compound & space group & system & functional & result \\
\hline
Lu12AsPS8 & Amm2, orthorhombic & - & HSE & electronic density of states near the Fermi level (within about 0.4 eV) 0.403 states/eV per atom \\
NbTi5Si6 & Immm & - & SOGGA & electronic density of states near the Fermi level (within about 0.4 eV) 0.608 states/eV per atom \\
MnAl & P4/mmm, tetragonal & Au_Al center, 1/16 substitution & HSE & electronic density of states near the Fermi level (within about 0.4 eV) 0.403 states/eV per atom; spin polarisation of the electronic states near the Fermi level -40.90 %; net spin magnetisation per cell 54.75 μB; maximum spin magnetic moment on a single atom 3.685 μB \\
CoPtPdCu & P4mm, tetragonal & Ni_Co center, 1/8 substitution & SOGGA11 & electronic density of states near the Fermi level (within about 0.4 eV) 0.995 states/eV per atom; spin polarisation of the electronic states near the Fermi level -47.93 %; maximum spin magnetic moment on a single atom 1.972 μB \\
SnSi7C2Ge6 & Imm2, orthorhombic & neutral Si_Ge center (site 1 of 3), periodic cell with 32 atoms & r²SCAN & electronic density of states near the Fermi level (within about 0.4 eV) 0.158 states/eV per atom \\
ScYAsSb & R3m, rhombohedral & - & HSE & electronic density of states near the Fermi level (within about 0.4 eV) 0.113 states/eV per atom \\
A15 Ta3Au & Pm-3n, cubic & Nb_Au center, 1/8 substitution & DFT-LDA & electronic density of states near the Fermi level (within about 0.4 eV) 1.028 states/eV per atom \\
Sc4C2Bi & R-3m, rhombohedral & - & GGA-PBEsol & electronic density of states near the Fermi level (within about 0.4 eV) 0.591 states/eV per atom \\